Within rev-vdW-DF2, SiHF2 adsorbed on the Rh(211) surface (remark: some starts fell apart, so it may be short-lived) is found to have a closest Si(ads)–Rh(surf) contact of 2.30 Å, a d_max(F-Si) within the adsorbate of 1.64 Å and an intramolecular Si–H bond length of the adsorbed species of 1.49 Å.